r2SCAN gives the (010) orthorhombic C4ScTa3 surface in Cmmm an E_surf of 1.73 J/m2.
RPBE gives the (211) orthorhombic CuMgZn surface in Imma (remark: on (211), next to Cu) a RPBE energy barrier for dissociative chemisorption of H2(g) of 0.64 eV and a RPBE energy of the H2 dissociation transition state relative to the gas-phase molecule and clean surface of 0.64 eV.
RPBE predicts that the (111) tetragonal C2CoSc surface in P4/nmm has a RPBE ΔE_ads(*O) of -0.853 eV.
r²SCAN+rVV10 gives tetragonal AgGaSe4Zn2 in I-42m a formation energy from the elements of -0.66 eV atom⁻¹.
r²SCANh gives triclinic Al8As8Ga8NP7 in P1 a calculated band-gap energy (incl. SOC) of 1.51 eV, a calculated density of 4.02 g/cm3 and an energy relative to competing phases of 120 meV atom⁻¹.
r2SCAN predicts that the (11-23) rhombohedral AlFe6Ge surface in R-3m has an E_surf of 1.97 J/m2.
r²SCAN+rVV10 predicts that La3Pd2Cu9 in Immm has a shear modulus of 37 GPa and a Young's modulus of 99 GPa.
HSE06 predicts that orthorhombic Hg11Mg4NiS16 in Fmm2 has a calculated VBM–CBM gap of 1.48 eV.
RPBE gives tetragonal AlSiZr4 in I422 (remark: −1.35 eV and −1.67 eV on other faces) an energy of adsorption of NH2 (GGA-RPBE) of -1.25 eV.
RPBE predicts that the (001) triclinic Au4CePd7 surface in P-1 has a workfunction of 4.80 eV.
r2SCAN predicts that monoclinic BiGd3O3 in C2/m has a Wulff shape elongation of 1.02, a particle flatness (Wulff model) of 1.15, a dominant facet family's share of the equilibrium crystal shape (ECS) area of 42 %, a Wulff-averaged surface energy of 0.77 J/m2, a formation energy ΔEf for a 5 nm crystallite of -2.836 eV atom⁻¹ and a sphericity (Wulff construction) of 0.90.
r²SCAN+rVV10 gives AuSnSb in P213 (no spin) a formation energy from the elements of -0.11 eV atom⁻¹.